Computed values

AM05 gives InAlAsSb in P21/m (on the lattice of InAlPSb) a DOS near E_F (about ±0.2 eV) of 0.352 states/eV per atom. DFT (PBEsol) predicts that In₂AlAs₂Sb in P3̄m1 has a DOS near E_F (about ±0.2 eV) of 0.461 states/eV per atom.